First-principles data

crystal & symmetry & method & remark & energy relative to the composition-weighted average of Li$_2$MnTa$_3$O$_8$ and Na$_2$MnTa$_3$O$_8$ in their R3m forms [meV per atom] \\
\hline
NaLiMnTa$_3$O$_8$ & R3m, #160 & r²SCAN & doubtful: it includes the strain energy of another functional's geometry & -5.132 \\